In<sub>3</sub>P<sub>2</sub>As (space group P-3m1, No. 164); r2SCAN; a 3.920 Å; c 9.681 Å; density 6.204 g/cm^3; mean nearest-neighbour (NN) spacing 2.758 Å; smallest first-neighbour distance of phosphorus 2.735 Å; largest P–ligand distance in the first coordination shell 2.765 Å
MgNiSi (space group P4/nmm, No. 129); PBEsol; a 3.852 Å; c 5.985 Å; density 4.155 g/cm^3; mean nearest-neighbour (NN) spacing 2.454 Å
chalcopyrite MgGeP<sub>2</sub>; r2SCAN; a 5.765 Å; c 10.62 Å; density 2.991 g/cm^3; mean nearest-neighbour (NN) spacing 2.384 Å; smallest first-neighbour distance of magnesium 2.540 Å; largest Mg–ligand distance in the first coordination shell 2.540 Å; vs measured: MgGeP2 (sphalerite, F-43m): density = 2.92 g/cm³ (298 K, X-ray)
Nb<sub>3</sub>As (space group Pm-3n, No. 223); r2SCAN; a 5.125 Å; density 8.726 g/cm^3; mean nearest-neighbour (NN) spacing 2.638 Å
Hg2Zn3S2Te3 (space group R3m); r2SCAN; a 4.259 Å; c 52.35 Å; density 6.325 g/cm^3; mean nearest-neighbour (NN) spacing 2.506 Å; smallest first-neighbour distance of tellurium 2.626 Å; largest Te–ligand distance in the first coordination shell 2.806 Å
SrMoF<sub>6</sub> (space group I4/m, No. 87); r2SCAN; a 6.174 Å; c 8.736 Å; density 2.967 g/cm^3; mean nearest-neighbour (NN) spacing 2.011 Å; smallest first-neighbour distance of strontium 2.400 Å; largest Sr–ligand distance in the first coordination shell 2.431 Å
MgCd<sub>4</sub>O<sub>5</sub> (space group I-4, No. 82); r2SCAN; a 7.829 Å; c 4.982 Å; density 6.025 g/cm^3; mean nearest-neighbour (NN) spacing 2.082 Å; average distance from Cd to its 4 nearest neighbors 2.198 Å
InSiS3 (space group P-31m); HSE06+D3; a 6.190 Å; c 6.707 Å; density 3.568 g/cm^3; mean nearest-neighbour (NN) spacing 2.235 Å
Zn<sub>4</sub>SSe<sub>2</sub>Te (space group Amm2, No. 38); r2SCAN; a 4.044 Å; length of lattice vector b 8.085 Å; c 11.42 Å; density 5.150 g/cm^3; mean nearest-neighbour (NN) spacing 2.419 Å
Pb2IrO3 (space group Immm); r2SCAN (remark: doubtful); a 3.823 Å
Ga<sub>4</sub>Te<sub>3</sub>Se (space group P3m1, No. 156), at 1.5 GPa; r²SCAN+D3(BJ); a 3.958 Å; c 16.25 Å; density 5.579 g/cm^3; mean nearest-neighbour (NN) spacing 2.503 Å; smallest first-neighbour distance of tellurium 2.623 Å; largest Te–ligand distance in the first coordination shell 2.627 Å
MgHgS<sub>2</sub> (space group R-3m, No. 166); r2SCAN; a 3.943 Å; c 21.51 Å; density 4.972 g/cm^3; mean nearest-neighbour (NN) spacing 2.387 Å; smallest first-neighbour distance of magnesium 2.607 Å; largest Mg–ligand distance in the first coordination shell 2.607 Å
TiNbGe (space group Ima2, No. 46); r2SCAN; a 5.176 Å; length of lattice vector b 6.200 Å; c 6.184 Å; density 7.143 g/cm^3; mean nearest-neighbour (NN) spacing 2.641 Å
PtCl3I (space group C2/m), +2.4% biaxial strain in the (001) plane; rVV10; a 11.40 Å; length of lattice vector b 7.834 Å; c 7.868 Å; density 5.528 g/cm^3; mean nearest-neighbour (NN) spacing 2.455 Å; smallest first-neighbour distance of chlorine 2.367 Å
tetragonal Fe<sub>2</sub>B, at 8 GPa; r2SCAN; a 5.038 Å; c 4.190 Å; density 7.651 g/cm^3; mean nearest-neighbour (NN) spacing 2.131 Å; smallest first-neighbour distance of iron 2.149 Å; largest Fe–ligand distance in the first coordination shell 2.687 Å; vs measured: Fe2B (I4/mcm) at ambient pressure: density = 7.43 g/cm³; Fe2B (tetragonal, I4/mcm) at ambient pressure: a = 5.1 Å
Mg<sub>2</sub>CdZnTe<sub>4</sub> (space group P-4m2, No. 115), +3% biaxial strain in the (110) plane; r2SCAN; a 4.501 Å; c 13.23 Å; density 4.575 g/cm^3; mean nearest-neighbour (NN) spacing 2.774 Å; smallest first-neighbour distance of magnesium 2.807 Å; largest Mg–ligand distance in the first coordination shell 2.815 Å
PdPtSn2S8 (space group P-1); r²SCAN+D3(BJ); a 5.936 Å; length of lattice vector b 7.172 Å; c 7.173 Å; density 5.320 g/cm^3; mean nearest-neighbour (NN) spacing 2.421 Å; smallest first-neighbour distance of sulfur 2.389 Å
Ti<sub>2</sub>RhPtGa<sub>2</sub> (space group P-6m2, No. 187); r2SCAN; a 4.388 Å; c 5.336 Å; density 9.949 g/cm^3; mean nearest-neighbour (NN) spacing 2.555 Å
Sn4S5Se3 (space group P3m1); rVV10; a 7.625 Å; c 5.930 Å; density 4.850 g/cm^3; mean nearest-neighbour (NN) spacing 2.667 Å; average distance from S to its 3 nearest neighbors 2.648 Å
MgSiO<sub>3</sub> post-perovskite; PBEsol; a 2.693 Å; length of lattice vector b 9.107 Å; c 6.666 Å; density 4.078 g/cm^3; mean nearest-neighbour (NN) spacing 1.849 Å; average distance from Si to its 6 nearest neighbors 1.807 Å; vs measured: MgSiO3 (enstatite, Pbca): density = 3.19 g/cm³ (initial density before shock)
Mg<sub>2</sub>NiN<sub>2</sub> (space group C2/m, No. 12), -1.5% biaxial strain in the (001) plane; r2SCAN; a 10.26 Å; length of lattice vector b 4.041 Å; c 6.727 Å; density 3.816 g/cm^3; mean nearest-neighbour (NN) spacing 1.915 Å; smallest first-neighbour distance of nickel 1.798 Å
CsKH<sub>2</sub> (space group R3m, No. 160); r2SCAN; a 4.138 Å; c 21.75 Å; density 2.687 g/cm^3; mean nearest-neighbour (NN) spacing 2.939 Å
Ca2BiI (space group R-3m); r2SCAN; a 4.689 Å; c 22.70 Å; density 4.796 g/cm^3; mean nearest-neighbour (NN) spacing 3.224 Å
Ta<sub>4</sub>Nb<sub>4</sub>MnFe (space group Cmmm, No. 65), +2.4% uniaxial strain along [010]; r2SCAN; a 4.460 Å; length of lattice vector b 16.63 Å; c 4.463 Å; density 12.10 g/cm^3; mean nearest-neighbour (NN) spacing 2.742 Å; smallest first-neighbour distance of iron 2.698 Å